Calculated properties

HSE06 hybrid DFT predicts that tetragonal ReTa<sub>2</sub> (I4/mmm) (lattice parameters set to Ta<sub>2</sub>Cr values) has a K<sub>0</sub> of 333 GPa.
HSE06 hybrid DFT gives tetragonal In<sub>4</sub>Ti<sub>2</sub>Ca (I4/mmm) a K<sub>0</sub> of 75 GPa.
r2SCAN meta-GGA predicts that Fe3MnPtNi7 (Pmmm) has a K<sub>0</sub> of 196 GPa.
MACE-MPA-0 (machine-learned potential) predicts that tetragonal CoCuLuBaO<sub>5</sub> (P4mm) has a K<sub>0</sub> of 104 GPa.